Simulation summary

OFR2 predicts that AgNiP (P4/nmm) has an electronic density of states near the Fermi level (within about 0.2 eV) of 0.713 states/eV per atom.
DFT-PBEsol predicts that ZrMoC (P31m) has an electronic density of states near the Fermi level (within about 0.2 eV) of 0.641 states/eV per atom.
DFT-r2SCAN predicts that FeIr7 (Fm-3m) (at 20 GPa) (remark: not the ground state; doubtful) has an electronic density of states near the Fermi level (within about 0.2 eV) of 0.684 states/eV per atom.
OFR2 gives MgPt6Ga intermetallic (P4/mmm) an electronic density of states near the Fermi level (within about 0.2 eV) of 0.685 states/eV per atom.
r2SCAN-L predicts that TaNi4 (I4/m) has an electronic density of states near the Fermi level (within about 0.2 eV) of 1.214 states/eV per atom.
OFR2 gives ordered Zr0.25Ti0.75C (Pmmm) an electronic density of states near the Fermi level (within about 0.2 eV) of 0.145 states/eV per atom.
SOGGA gives the iron carbide Fe2C (I4/mcm) (on the lattice of Fe2B) an electronic density of states near the Fermi level (within about 0.2 eV) of 0.798 states/eV per atom, a near-EF spin polarization of -24.23 % and a largest atomic spin magnetic moment of 1.849 μ_B.
DFT-r2SCAN gives Au2CuSn intermetallic (R3m) (-1% biaxial strain in the (10-10) plane) an electronic density of states near the Fermi level (within about 0.2 eV) of 0.327 states/eV per atom, a Fermi velocity averaged over the Fermi surface of 10.16 10⁵ m/s and an average in-plane normal stress (+ tensile, − compressive) of -0.495 GPa.